Computed values

formula	symmetry	system	theory	surface energy [J/m2]
Au5In	R32	(11-20) surface	r2SCAN+rVV10	1.05